Calculated properties

Task: estimate the r²SCAN result for Li on Ga's site next to S on O's site in β-Ga2O3 (C2/m) (charge +2, on the Ga site with 6 O at 1.94 to 2.07 Å and the O site with 4 Ga at 1.87 to 2.07 Å, atom: S with 2 O at 1.60 Å, 1 Li at 2.30 Å and 1 Ga at 2.41 Å, part of the defect).
Answer: Bader charge of S (ground state) 1.25 e

Task: estimate the PBEsol ΔSCF on r2SCAN+rVV10 geometries result for an F atom (bonded to Si of the surface; F-surface Si 1.57 Å; one of 2 alike) of reacted ClF3 (split into Cl (on Si), 2 × F (on Si) and Cl2FSi (with Cl2Si from the slab, with no bond to the surface)) on Cl–Si(111) (one Si–Cl bond per top-layer atom) (coverage 0.87 per nm²) (remark: not checked against measurements; other products may be lower).
Answer: core-level F 1s binding-energy shift (relative to F bonded to Cl in gaseous ClF3, a mean over 3 such atoms) -0.64 eV

Task: estimate the r2SCAN+rVV10 result for the reaction Al-O + HBr → Al-Br + H-O of one molecule with one Al-O bond in amorphous Al2SiO5 network (at one 2.09 Å bond picked for a low transition state, with the attacked Al bonded to 5 O, and the leaving O to 1 Si and 2 Al at angles of 92° and 132° to the bond, at the transition state) (remark: a learned potential made the glass).
Answer: imaginary wavenumber with the rest of the glass held still 294 cm-1, distance from the attacked Al to the leaving O 2.63 Å, distance from the attacked Al to the molecule's Br 2.55 Å, distance from the molecule's Br to the transferred H 1.57 Å and distance from the leaving O to the transferred H 1.50 Å

Task: estimate the BEEF-vdW on rescaled rev-vdW-DF2 geometries result for surface-bound atomic boron on molybdenum (100) (1.3 B atoms/nm², most stable site) (remark: the same calculation in rev-vdW-DF2 missed its lab check on pure metals).
Answer: adsorption energy (B taken from gaseous BH3 minus 3/2 H2, negative if exothermic) -2.11 eV

Task: estimate the HISS result for Al on Si's site next to interstitial F in α-quartz SiO2 (P3221) (net spin 0 μB at charge 0 and 1 μB at charge -1) (remark: the same atoms are lower as another defect; a lower electronic state was found; the carrier changes its orbital on the way; one vibration describes it poorly; such barriers missed their lab check, and real ones can be far lower).
Answer: Marcus capture barrier (electron capture at charge 0) 0.11 eV, classical capture barrier from the configuration-coordinate curves (hole capture at charge -1) 0.17 eV and Marcus capture barrier (hole capture at charge -1) 0.12 eV

Q: What does r2SCAN with semicore states give for a Ga atom (bonded to 4 O at 1.84 to 1.88 Å) in amorphous indium-gallium oxide (1:2 In:Ga) (defect-free, quenched sample 5) (remark: such values missed their lab check; a learned potential made the glass; the sign means little, as η is near 1)?
A: The quadrupole coupling C_Q of ⁷¹Ga is -15.6 MHz.

Q: What does r2SCAN-D4/SMD//B3LYP-D4 with 12 explicit outer waters give for the binding of Br⁻ to [FeBr(H2O)5]²⁺ in aqueous solution to form [FeBr2(H2O)4]⁺ and H2O (remark: the same calculation in ωB97M-V/SMD missed its lab check; the method's mean absolute error on like measurements is 2.9 log units)?
A: The log10 of the binding constant at 25 °C is -1.6.

Task: estimate the HSE06-D3(BJ)//r2SCAN+rVV10 result for the etch step CF3I(g) → CF3 (near the surface, with no covalent bond to it) + I (on 2 Ni) (CF3I breaking its C-I bond) on bare (100) facet of NiO (1.38 nm² cell) (remark: not checked against measurements; a structure isn't fully relaxed; no Hubbard U; the product is barely a minimum).
Answer: reverse barrier 0.02 eV